Computed values

Within SG4, In_Ga in orthorhombic Au2BaGaGe in Cmme (site fraction 1/6) (remark: doubtful: it includes the strain energy of another functional's geometry) is found to have a substitution energy of 0.16 eV.

monoclinic Co2Lu4Sn5 in C2/m was studied in LDA (remark: doubtful: it includes the strain energy of another functional's geometry), where its E_form equals -0.56 eV atom⁻¹.

Neutral H_i in tetragonal ordered Cd0.2Zn0.8S0.2Se0.8 in I-4m2 (supercell of 30 atoms) was studied in r2SCAN, where its theoretical widest band gap in the vicinity of the Fermi level equals 1.314 eV and its theoretical energy of the lowest unoccupied state relative to the highest occupied state equals 0.000 eV.

Neutral V_Sr (11-fold site) in trigonal SiSn2Sr6 in P31m (vs. pure elements, 27 atoms/cell) was studied in mBEEF (remark: doubtful: it includes the strain energy of another functional's geometry), where its E_f equals 1.54 eV.

Within PET-OMat-S (machine-learned potential), Y3Ni2Zn in P4/mmm is found to have a C44 of 28.96 GPa, a polycrystalline Poisson's ratio ν (Hill average) of 0.309, a vL (polycrystal) of 4.380 km s⁻¹, a polycrystalline transverse sound velocity of 2.302 km s⁻¹ and a Debye characteristic temperature from elastic data of 280.3 K.

monoclinic AsBaPt2Sb in P21/m was studied in r2SCAN+rVV10, where its theoretical energy band gap equals 0.00 eV.

A neutral S vacancy (site 2 of 4) in Bi5S7 in C2/m (36-atom cell) was studied in r2SCAN, where its average outward displacement of the defect's nearest neighbors equals -0.580 Å and its greatest distance moved by any host atom equals 1.865 Å.

A 2D sheet of monoclinic I6SnSr2 in C2/m (1L) was studied in HLE17, where its E_vac − E_CBM equals 4.51 eV.